## cubic TiC [Fm-3m, cubic], helium trapped by the carbon vacancy, He adjacent to 6 Ti and 12 C
r²SCAN+rVV10 on rescaled r²SCAN geometries results
remark: not checked against measurements
binding energy of interstitial He to the vacancy (positive if they attract, without zero-point energy): 3.09 eV
binding energy of interstitial He to the vacancy (positive if they attract, with zero-point energy from r2SCAN): 3.11 eV

## tetragonal TiAl3 [I4/mmm, tetragonal], helium trapped by the aluminum vacancy, most stable Al vacancy site, He with 4 Ti and 8 Al neighbors
RPBE on rescaled r²SCAN geometries results
remark: not checked against measurements
binding energy of interstitial He to the vacancy (positive if they attract, without zero-point energy): 2.47 eV
binding energy of interstitial He to the vacancy (positive if they attract, with zero-point energy from r2SCAN): 2.52 eV

## ZrSi2 [Cmcm], He trapped at a vacancy of Si, the lowest of the inequivalent Si sites, He next to 4 Zr and 6 Si
r²SCAN+rVV10 on rescaled r²SCAN geometries results
remark: not checked against measurements
binding energy of interstitial He to the vacancy (positive if they attract, without zero-point energy): 1.81 eV
binding energy of interstitial He to the vacancy (positive if they attract, with zero-point energy from r2SCAN): 1.87 eV

## ZrN [Fm-3m], He trapped at a vacancy of Zr, He next to 6 N
PBEsol on rescaled r²SCAN geometries results
remark: not checked against measurements
binding energy of interstitial He to the vacancy (positive if they attract, without zero-point energy): 3.34 eV
binding energy of interstitial He to the vacancy (positive if they attract, with zero-point energy from r2SCAN): 3.39 eV

## cubic Al [Fm-3m, cubic], He bound to a monovacancy, helium with 12 Al in its first coordination shell
RPBE on rescaled r²SCAN geometries results
remark: not checked against measurements
binding energy of interstitial He to the vacancy (positive if they attract, without zero-point energy): 2.48 eV
binding energy of interstitial He to the vacancy (positive if they attract, with zero-point energy from r2SCAN): 2.49 eV